DFT results

formula & symmetry & method & result \\
\hline
monoclinic In$_{4}$Y$_{3}$Zn$_{2}$ & C2/m & r2SCAN & elastic constant C$_{44}$ 54.4 GPa; elastic constant C$_{55}$ 34.9 GPa; elastic constant C$_{66}$ 54.3 GPa; elastic constant C$_{15}$ -11.0 GPa; elastic constant C$_{25}$ 1.0 GPa; elastic constant C$_{35}$ -16.0 GPa \\
CaLaCrSnO6 & Pc & r2SCAN+U & average chromium spin moment with its induced spin polarisation included 3 μB \\